stannite Cu2ZnSiTe4 in I-42m, (110) surface, ending in half a plane of Cu2Te2 over ZnSiTe2, from the bulk band edges by DFT-HSE06 -> ionization potential 5.3 eV
MoV2HfO6(11-20) slab in #146, top layer O, then O, O and HfV2Mo, from the bulk band edges by r²SCAN+U -> ionization potential 4.6 eV
TiSi2O6(100) slab in #15, top layer O, then Ti, from the bulk band edges by DFT-HSE06 -> ionization potential 9.2 eV
hexagonal elpasolite CrNaCs2F6(0001) slab, top layer half a plane of Na, then Cs, from the bulk band edges by DFT-HSE06 -> ionization potential 5.8 eV